S in the core of the Σ13 (320)[001] STGB in FCC Cu (substituting for Cu, 4.34 solute atoms per nm²) was studied in PBEsol + Landauer transport (remark: the same calculation in r2SCAN missed its lab check on pure metals' clean boundaries; the solute changed the boundary's structure; may not be converged), where its change in specific resistance relative to the clean grain boundary equals 0.543 fΩ m², its areal resistance equals 0.659 fΩ m², its average electron reflection coefficient equals 43.5 % and its Landauer conductance divided by cross-sectional area equals 0.6598 ×10¹⁵ S/m².